{"formula": "Au3AgCu2", "sg": "#123", "xc": "HSE06", "remark": "doubtful: it includes the strain energy of another functional's geometry", "formation energy [eV per atom]": -0.08}
{"formula": "Cu2HgSiSe2Te2 (110) surface", "sg": "#42", "case": "slab thickness = 11.8 Å", "xc": "PBEsol", "ionization energy [eV]": 4.99}
{"formula": "SrTlO2Br (010) surface", "sg": "#11", "case": "slab thickness = 6.5 Å", "xc": "HSE06", "calculated band gap [eV]": 3.50}
{"formula": "Sc3InAl2N6", "sg": "#47", "case": "neutral N interstitial (N_i), 48 atoms per supercell, pure elements as reference", "xc": "r2SCAN", "formation energy [eV]": 2.55}
{"formula": "Sc4MoAl3", "sg": "#139", "xc": "HSE06", "elastic constant C44 [GPa]": 85.66, "Poisson's ratio (Hill average)": 0.234}
{"formula": "ScPd2AgGa2", "sg": "#164", "case": "neutral Pd on the Ga site (Pd_Ga), 36 atoms per supercell, pure elements as reference", "xc": "r2SCAN", "formation energy [eV]": 0.21}
{"formula": "AuCu2 (001) surface", "sg": "#141", "case": "slab thickness = 17.2 Å", "xc": "HSE06", "remark": "doubtful: it includes the strain energy of another functional's geometry", "surface energy [J/m²]": 1.11}
{"formula": "Al2PSb", "sg": "Pmc21", "xc": "r2SCAN", "lattice constant a [Å]": 4.098, "lattice constant b [Å]": 7.118, "lattice constant c [Å]": 6.755}
{"formula": "rhombohedral LaNiO3", "case": "Te at the Ni position (Te_Ni), 12.5% Te-doped", "xc": "PBEsol+DMFT", "largest lasting moment of a d shell in the paramagnet [μB]": 1.446, "largest instantaneous moment of a d shell [μB]": 1.658}
{"formula": "kesterite-type CZGeS", "case": "In at the Cu position (In_Cu) (site 1 of 2), on 1 of 8 sublattice sites", "xc": "optB88-vdW", "calculated gap between filled and empty levels [eV]": 0.000}
{"formula": "Pb2SnSeTe2 (11-20) surface", "sg": "#156", "case": "slab thickness = 8.9 Å", "xc": "MS0", "remark": "doubtful: it includes the strain energy of another functional's geometry", "surface energy [J/m²]": 0.25}
{"formula": "MnP-type platinum monogermanide", "xc": "HSE03", "density of states within about 0.2 eV of the Fermi level [states/eV per atom]": 0.224}
{"formula": "VPd2NiGe2 (100) surface", "sg": "#11", "case": "slab thickness = 18.6 Å", "xc": "r2SCAN", "work function [eV]": 4.60}
{"formula": "CaAuAl2", "sg": "#63", "xc": "HSE06", "density of states within about 0.2 eV of the Fermi level [states/eV per atom]": 0.250}
{"formula": "AgCu2PSe4", "sg": "I-42m", "case": "(100) surface, 14.3 Å film", "xc": "PBEsol", "electron affinity [eV]": 4.45}
{"formula": "RhPd6Pt2", "sg": "#71", "xc": "r2SCAN", "density [g/cm³]": 14.06, "mean distance to the nearest neighbour [Å]": 2.744, "lattice constant a [Å]": 3.888, "lattice constant b [Å]": 8.282, "lattice constant c [Å]": 8.299, "mean distance from Pt to its 12 nearest neighbours [Å]": 2.763}